Y₂IrO₆ [P4₂/mnm] by HSE06 → computed E_g^dir 1.84 eV
C₁₀H₁₄B₂Cl₄N₂O₄Pd [P1̄] by HSE06 → computed E_g^dir 3.45 eV, computed E_gap with SO coupling 3.26 eV
Pb₃Bi₂Te₂Se₄ [R3̄m] by HSE06 → computed E_g^dir 0.74 eV, computed E_gap with SO coupling 0.00 eV
AcBrClF [R3m] by HSE06 → computed E_g^dir 5.92 eV, computed E_gap with SO coupling 5.61 eV, computed lowest direct bandgap including spin-orbit interaction 5.81 eV